DFT results

| formula | symmetry | theory | calculated energy band gap [eV] |
|---|---|---|---|
| ordered Hf0.25Zr0.75Al | No. 8 | SG4 | 0.00 |
| Cu1 Pt2 Zn1 | No. 47 | HSE06 | 0.00 |